Calculated properties

Compound, Symmetry, System, Theory, Remark, net spin magnetisation per cell [Bohr magnetons], Largest local spin magnetic moment μ_spin [Bohr magnetons]
WMoSe2Te2, P-6m2, "neutral Se antisite on the W site (Se_W), 24 atoms per supercell", rev-vdW-DF2, doubtful, 0.285, 0.118
ZrSnO4, P-3m1, "P substituting for O (next to 3 Sn), 1 in 16", DFT-LDA, -, 1, 0.354
Al4GeO8, C2/m, "neutral Al interstitial, 26-atom cell", mBJ, -, 1, 0.142
InGaS3, P1, "Pb-on-In substitution (Pb_In) (4-fold site), sublattice concentration 1/6", PBE+D3, "doubtful: the moment doesn't fit the electron count, so bands are partly filled on this k-mesh", 0.665, 0.141
In4Ga2P3As3, P3m1, "Si-on-P substitution (Si_P) (site 2 of 3), sublattice concentration 1/9", GGA-PBEsol, doubtful, 0.445, 0.023
Mg2CdZnTe4, P3m1, "Sb-on-Cd substitution (Sb_Cd), sublattice concentration 1/4", WC, "doubtful: the moment doesn't fit the electron count, so bands are partly filled on this k-mesh", 0.720, 0.387
KMnBi, P4/nmm, "neutral Bi antisite on the Mn site (Bi_Mn), 24 atoms per supercell", r²SCAN, -, 4, 4.287
Sr2HfSnO6, C2/m, "neutral Sr vacancy, 30-atom cell", r²SCAN, -, 2, 0.188